{"compound": "tetragonal Nb₅W₄Al (1 0 1) surface", "space_group": "P4/mmm, no. 123", "system": "6.4 Å thick film", "method": "r²SCAN", "work function φ [eV]": 3.85}
{"compound": "monoclinic HfTiVSe₆", "space_group": "Cm, no. 8", "system": "atomically thin sheet, 1 monolayer", "method": "r2SCAN+D3(BJ)", "work function φ [eV]": 5.82}
{"compound": "rhombohedral Zr₃C (112̄0) surface", "space_group": "R3̄m, no. 166", "system": "8.1 Å thick film", "method": "HSE", "work function φ [eV]": 3.09}
{"compound": "rhombohedral YZrN₂ (101̄0) surface", "space_group": "R3̄m, no. 166", "system": "9.5 Å thick film", "method": "r²SCAN", "work function φ [eV]": 3.71}
{"compound": "tetragonal U₂RhC₂ (0 0 1) surface", "space_group": "I4/mmm, no. 139", "system": "12.3 Å thick film", "method": "optB86b-vdW", "work function φ [eV]": 3.26}
{"compound": "monoclinic YSc₅S₆ (0 1 0) surface", "space_group": "C2/m, no. 12", "system": "16.5 Å thick film", "method": "AM05", "work function φ [eV]": 2.69}
{"compound": "rhombohedral Ir₃Pt (112̄0) surface", "space_group": "R3̄m, no. 166", "system": "4.1 Å thick film", "method": "GGA-PBEsol", "work function φ [eV]": 5.07}
{"compound": "La2Ni2GeSi", "space_group": "P-6m2", "system": "(11-20) surface, 8.1 Å film", "method": "BEEF-vdW", "work function φ [eV]": 3.77}
{"compound": "orthorhombic LaYGe₃ (0 0 1) surface", "space_group": "Cmcm, no. 63", "system": "8.0 Å thick film", "method": "HSE", "work function φ [eV]": 3.58}
{"compound": "hexagonal Mn₄ZnGaC₂ (112̄0) surface", "space_group": "P6̄m2, no. 187", "system": "7.1 Å thick film", "method": "r²SCAN", "remark": "doubtful", "work function φ [eV]": 4.01}
{"compound": "rhombohedral In₈GaSn₆ (0001) surface", "space_group": "R3̄, no. 148", "system": "12.7 Å thick film", "method": "GGA-PBEsol", "work function φ [eV]": 3.99}
{"compound": "C14 Laves phase LuRe₂ (101̄0) surface", "system": "4.6 Å thick film", "method": "HSEsol", "work function φ [eV]": 3.36}